Simulation summary

- I41/amd YSi2(001) on Fd-3m PrMg2(100): r²SCAN+rVV10 work of separation 2.14 J/m^2, minimum interfacial distance 2.71 Å, contact potential difference Φ(YSi2) − Φ(PrMg2) 1.61 eV
- NbPtSi/Si(100) metal-semiconductor junction: r²SCAN with HSE06 band edges (remark: this method failed its lab check) electron barrier height 0.78 eV, hole barrier height 0.34 eV